Computed values

Y3Au3Sb4 [I-43d], (211) surface, ending in Sb over Y and, on the other side, ending in Au over Sb by r²SCAN → mean surface excess energy per unit area 0.96 J/m^2, mean direction-averaged surface stress (tensile positive) 1.3 N/m
Ge [Fd-3m], Si migration by the interstitial mechanism, diamond-cubic, charge 0 by HSE → 3D migration barrier 0.63 eV
D022 tantalum trialuminide [I4/mmm, #139], diffusion of interstitial Al, path: the easiest by r2SCAN on a learned potential's paths → migration energy ΔEm 1.24 eV
LuBiO3 [C2/c], Bi on Lu's site, site 4c at 0.25 0.25 0, in the growth that favours it most by r2SCAN with HSE06 band edges (remark: further charges may be stable) → formation energy at the VBM for charge state +2 -2.90 eV, formation energy at the VBM for charge state +1 -1.04 eV, formation energy at the VBM for charge state 0 0.54 eV
Ba2Si3O8 [P21/c], F on O's site, site 4e at 0.23 0.23 0.48, in the growth that favours it most by r2SCAN with HSE06 band edges → formation energy at the VBM for charge state +1 -3.19 eV, formation energy at the VBM for charge state 0 2.27 eV, formation energy at the VBM for charge state -1 6.75 eV
Mg2ZnP2 [P3m1], Zn on P's site, site 1a at 0 0 0.61 by r2SCAN with HSE06 band edges (remark: further charges may be stable) → emission linewidth at 300 K for electron capture by the +1 charge state 0.34 eV
YAgTe2 [P-421m], Ag on Y's site by r2SCAN+rVV10 with HSE06 band edges (remark: further charges may be stable) → ε(0/-1) − Ev 0.02 eV, Ec − ε(0/-1) 1.43 eV, ε(-1/-2) − Ev 0.08 eV, Ec − ε(-1/-2) 1.37 eV
NaP₁₅ [P1̄, #2], substitutional Ge on the P site, site 2i at 0.34 0.69 0.93, in the growth that favours it most by r2SCAN+rVV10 with HSE06 band edges (remark: further charges may be stable) → formation energy (EF = Eg/2) 0.73 eV
ThNi2B2C [I4/mmm], (001) surface, ending in B over 2 Ni and, on the other side, ending in ThC over B by r²SCAN → mean surface excess energy per unit area 1.89 J/m^2, mean direction-averaged surface stress (tensile positive) 1.4 N/m
Ga₃AlN₄(101̄) surface [Cm, #8], outermost layer GaAlN₂, subsurface Ga₂N₂, from the bulk band edges by r²SCAN → electron affinity χ 3.11 eV
LiTaO₂ [P6₃/mmc, #194], substitutional F on the O site by r2SCAN with HSE06 band edges (remark: further charges may be stable) → ε(+1/0) − Ev 1.39 eV, Ec − ε(+1/0) 1.31 eV, ε(0/-1) − Ev 1.46 eV, Ec − ε(0/-1) 1.24 eV
PdScF₆(010) surface [P1̄, #2], outermost layer F, subsurface 2 F, from the bulk band edges by HSE → ionization potential (IP) 9.98 eV